First-principles data

- AgIn5La (P4/mmm), biaxial ε_∥ = -1.5%, (001) plane: PET-MAD-S 1.6 (machine-learned potential) E_strain 1.997 meV per atom, mean biaxial stress (tension positive) -0.813 GPa
- SSb (P-3m1), biaxial ε_∥ = -1%, (0001) plane: PET-OMat-S+D3(BJ) (machine-learned potential) E_strain 1.147 meV per atom, mean biaxial stress (tension positive) -0.724 GPa
- H8SnSr2 (C2/m), biaxial ε_∥ = +1%, (001) plane: r²SCAN E_strain 0.394 meV per atom, mean biaxial stress (tension positive) 0.613 GPa
- O5Ti4 (I4/m), biaxial ε_∥ = -2%, (001) plane: SevenNet-0 (machine-learned potential) E_strain 7.807 meV per atom, mean biaxial stress (tension positive) -6.203 GPa
- Au2Ca3Mg2P4 (P-3m1), [0001], [1-100] shear strain component = +1.2%: PBEsol E_strain 0.354 meV per atom, tangential stress 0.453 GPa
- Sn2GeSeTe2 (P3m1), -3% biaxial strain in the (0001) plane: r²SCAN E_strain 12.54 meV per atom, mean biaxial stress (tension positive) -2.202 GPa
- indium oxide (In2O3) (C2/m), biaxial ε_∥ = +3%, (001) plane: MACE-MPA-0 (machine-learned potential) E_strain 6.780 meV per atom, mean biaxial stress (tension positive) 2.485 GPa
- Bi8O8Te3S (P4/mmm), +1.5% shear strain between [110] and [001]: PET-OMat-S (machine-learned potential) E_strain -0.008 meV per atom, tangential stress 0.025 GPa
- O4TiV (I41md), +1% uniaxial strain parallel to [100]: MACE-MPA-0 (machine-learned potential) E_strain 0.720 meV per atom, longitudinal stress in uniaxial tension (+) or compression (−) 1.924 GPa
- Mg6SnSiNF (F-43m), -2.4% uniaxial strain along [111], other dimensions held: optB88-vdW E_strain 4.160 meV per atom, longitudinal stress in uniaxial tension (+) or compression (−) -3.057 GPa
- ordered Ta1.5Nb0.5O5 (P1), +3% uniaxial strain parallel to [100]: PET-OMat-S+D3(BJ) (machine-learned potential) E_strain 5.420 meV per atom, longitudinal stress in uniaxial tension (+) or compression (−) 4.720 GPa
- C3H3BrN2S3 (P21/m), -1.5% biaxial strain in the (001) plane: PET-OMat-S+D3(BJ) (machine-learned potential) E_strain 0.490 meV per atom, mean biaxial stress (tension positive) -0.320 GPa
- MgGeO3 (P21/m), -1.5% uniaxial strain along [010]: MACE-MPA-0+D3(BJ) (machine-learned potential) E_strain 2.214 meV per atom, longitudinal stress in uniaxial tension (+) or compression (−) -3.872 GPa
- C5H8F4N2O (C2/c), +1.5% biaxial strain in the (001) plane: r2SCAN+rVV10 E_strain 0.319 meV per atom, mean biaxial stress (tension positive) 0.332 GPa
- FeTi2 (I4/mmm), biaxial ε_∥ = +1%, (110) plane: PET-OMat-S (machine-learned potential) E_strain 1.664 meV per atom, mean biaxial stress (tension positive) 1.828 GPa
- Cd6Se5Te3Zn2 (P3m1), [0001], [1-100] shear strain component = +0.75%: Stillinger-Weber (force field) E_strain 0.113 meV per atom, tangential stress 0.171 GPa
- delafossite copper indium oxide, [0001], [11-20] shear strain component = +1.12%: PBEsol+D3 E_strain 0.050 meV per atom, tangential stress 0.108 GPa
- TiPt2Al5 (I4/mmm), +1.2% uniaxial strain along [100]: PET-OMAD-S (machine-learned potential) E_strain 0.890 meV per atom, longitudinal stress in uniaxial tension (+) or compression (−) 1.665 GPa
- cubic GaS8V4, biaxial ε_∥ = -1.5%, (001) plane: PET-OMAD-S (machine-learned potential) E_strain 3.247 meV per atom, mean biaxial stress (tension positive) -2.217 GPa
- silicon carbide (SiC) (P3m1), (11-20) in-plane biaxial strain of +2%, no out-of-plane cell relaxation: MEAM (force field) E_strain 13.89 meV per atom, mean biaxial stress (tension positive) 10.34 GPa
- aluminum tetraoxycarbide (Al4CO4) (Cmc21), [001] axis strained by +1.5%, remaining dimensions unchanged: PBEsol E_strain 1.615 meV per atom, longitudinal stress in uniaxial tension (+) or compression (−) 3.019 GPa
- C2GeSi4 (R3m), biaxial ε_∥ = +0.5%, (0001) plane: PET-OMAD-S (machine-learned potential) E_strain 0.517 meV per atom, mean biaxial stress (tension positive) 1.111 GPa
- CoTa2 (I4/mcm), -1.5% uniaxial strain parallel to [110]: PBEsol E_strain 2.140 meV per atom, longitudinal stress in uniaxial tension (+) or compression (−) -2.910 GPa
- CaFeNiSi2 (I-4m2), (001) in-plane biaxial strain of -3%, no out-of-plane cell relaxation: MACE-MPA-0 (machine-learned potential) E_strain 21.80 meV per atom, mean biaxial stress (tension positive) -8.084 GPa